crystal & case & theory & remark & result \\
\hline
SiN(C(CH3)(NCH3))(CH3) adsorbed on Ru(10-15) & - & optB88-vdW//rev-vdW-DF2 & the same calculation in rev-vdW-DF2 missed its lab check & reaction energy of formation from gaseous CH4, NH3, SiH4 and H2 0.13 eV \\
N on O's site in amorphous In-Ga-Zn oxide (In:Ga:Zn = 2:1:2) & at an O site originally bonded to Ga at 1.90 Å, Zn at 2.05 Å, Zn at 2.05 Å, Zn at 2.05 Å, Fermi level at the conduction band minimum, against ½N2 and ½O2 & HSE06 (relaxed in HSE06) & a learned potential made the glass; not checked against measurements, and a related check on crystals missed; one site in one model & E_form, charge state +1 4.15 eV; E_form, charge state 0 4.54 eV; E_form, charge state -1 3.91 eV \\